Computed values

Boltzmann equation in the hybrid HSE06 run on CuMg5O6 (#51), temperature: 300 finished: average phonon linewidth-to-frequency ratio at 300 K from the Boltzmann transport equation with HSE06 = 1.07 %
Boltzmann equation in the hybrid HSE06 run on LiNiO2 (#12), temperature: 300 finished: average phonon linewidth-to-frequency ratio at 300 K from the Boltzmann transport equation with HSE06 = 2.58 %, coherence (tunnelling) conductivity normalised to total κL at 300 K (HSE06 + BTE) = 2.42 %
Boltzmann equation in the hybrid HSE06 run on K3MoO4 (#14), temperature: 300 finished: average phonon linewidth-to-frequency ratio at 300 K from the Boltzmann transport equation with HSE06 = 8.66 %
Boltzmann equation in the hybrid HSE06 run on NbV3O8 (Cm), temperature: 300 finished: average phonon linewidth-to-frequency ratio at 300 K from the Boltzmann transport equation with HSE06 = 1.98 %, coherence (tunnelling) conductivity normalised to total κL at 300 K (HSE06 + BTE) = 5.94 %
Boltzmann equation in the hybrid HSE06 run on MgNiO2 (#166), temperature: 300 finished: average phonon linewidth-to-frequency ratio at 300 K from the Boltzmann transport equation with HSE06 = 1.18 %, coherence (tunnelling) conductivity normalised to total κL at 300 K (HSE06 + BTE) = 1.15 %
Boltzmann equation in the hybrid HSE06 run on AgIn3Sb2Te2 (#115), temperature: 300 finished: average phonon linewidth-to-frequency ratio at 300 K from the Boltzmann transport equation with HSE06 = 2.44 %, coherence (tunnelling) conductivity normalised to total κL at 300 K (HSE06 + BTE) = 2.25 %
Boltzmann equation in the hybrid HSE06 run on VBO4 (I-4), temperature: 300 finished: average phonon linewidth-to-frequency ratio at 300 K from the Boltzmann transport equation with HSE06 = 14.82 %
Boltzmann equation in the hybrid HSE06 run on K3Na2AlGe2S8 (P1), temperature: 300 finished: average phonon linewidth-to-frequency ratio at 300 K from the Boltzmann transport equation with HSE06 = 10.55 %
Boltzmann equation in the hybrid HSE06 run on HgHfF6 (#148), temperature: 300 (remark: relaxed again to an a axis 13% longer than its try's) finished: average phonon linewidth-to-frequency ratio at 300 K from the Boltzmann transport equation with HSE06 = 46.45 %
Boltzmann equation in the hybrid HSE06 run on normal spinel CoGa2O4, temperature: 300 finished: average phonon linewidth-to-frequency ratio at 300 K from the Boltzmann transport equation with HSE06 = 1.57 %, coherence (tunnelling) conductivity normalised to total κL at 300 K (HSE06 + BTE) = 3.55 %
Boltzmann equation in the hybrid HSE06 run on orthorhombic CrVO4, temperature: 300 finished: average phonon linewidth-to-frequency ratio at 300 K from the Boltzmann transport equation with HSE06 = 0.66 %, coherence (tunnelling) conductivity normalised to total κL at 300 K (HSE06 + BTE) = 0.88 %
Boltzmann equation in the hybrid HSE06 run on AgBi3O6 (P21/c), temperature: 300 finished: average phonon linewidth-to-frequency ratio at 300 K from the Boltzmann transport equation with HSE06 = 13.83 %
Boltzmann equation in the hybrid HSE06 run on Ti2O3 (#71), temperature: 300 finished: average phonon linewidth-to-frequency ratio at 300 K from the Boltzmann transport equation with HSE06 = 1.77 %, coherence (tunnelling) conductivity normalised to total κL at 300 K (HSE06 + BTE) = 1.49 %
Boltzmann equation in the hybrid HSE06+D3 run on CrVO2(OH)2 (#12), temperature: 300 finished: average phonon linewidth-to-frequency ratio at 300 K from the Boltzmann transport equation with HSE06 = 0.46 %, coherence (tunnelling) conductivity normalised to total κL at 300 K (HSE06 + BTE) = 0.20 %
Boltzmann equation in the hybrid HSE06 run on triclinic BiNiO3, temperature: 300 finished: average phonon linewidth-to-frequency ratio at 300 K from the Boltzmann transport equation with HSE06 = 3.64 %, coherence (tunnelling) conductivity normalised to total κL at 300 K (HSE06 + BTE) = 18.13 %
Boltzmann equation in the hybrid HSE06 run on CsAgCuTaTe4 (#40) finished: average phonon linewidth-to-frequency ratio at 300 K from the Boltzmann transport equation with HSE06 = 11.38 %
Boltzmann equation in the hybrid HSE06 run on CrHfSbO6 (#163), temperature: 300 finished: average phonon linewidth-to-frequency ratio at 300 K from the Boltzmann transport equation with HSE06 = 0.75 %, coherence (tunnelling) conductivity normalised to total κL at 300 K (HSE06 + BTE) = 1.43 %
Boltzmann equation in the hybrid HSE06 run on pyrochlore Lu2V2O7 (#227), temperature: 300 finished: average phonon linewidth-to-frequency ratio at 300 K from the Boltzmann transport equation with HSE06 = 17.60 %
Boltzmann equation in the hybrid HSE06 run on tetragonal TlInTe2 (#140), temperature: 300 finished: average phonon linewidth-to-frequency ratio at 300 K from the Boltzmann transport equation with HSE06 = 17.24 %
Boltzmann equation in the hybrid HSE06 run on MnCN2 (#166), temperature: 300 finished: average phonon linewidth-to-frequency ratio at 300 K from the Boltzmann transport equation with HSE06 = 2.80 %, coherence (tunnelling) conductivity normalised to total κL at 300 K (HSE06 + BTE) = 5.00 %
Boltzmann equation in the hybrid HSE06 run on Cs2W6Br3Cl11 (#146), temperature: 300 (remark: relaxed again to a c axis 18% longer than its try's) finished: average phonon linewidth-to-frequency ratio at 300 K from the Boltzmann transport equation with HSE06 = 13.44 %
Boltzmann equation in the hybrid HSE06 run on K6SrI8 (#225), temperature: 300 finished: average phonon linewidth-to-frequency ratio at 300 K from the Boltzmann transport equation with HSE06 = 8.48 %
Boltzmann equation in the hybrid HSE06 run on Cd2PI (Pna21) finished: average phonon linewidth-to-frequency ratio at 300 K from the Boltzmann transport equation with HSE06 = 10.50 %
Boltzmann equation in the hybrid HSE06 run on spinel MnCr2O4, temperature: 300, grain: 20 finished: average phonon linewidth-to-frequency ratio at 300 K from the Boltzmann transport equation with HSE06 = 0.52 %, coherence (tunnelling) conductivity normalised to total κL at 300 K (HSE06 + BTE) = 1.38 %